Formula & Symmetry & Functional & Total magnetic moment per atom [μB/atom] \\
\hline
Ba4LaCrTi4O15 & Cmmm & r2SCAN+U & 0.00 \\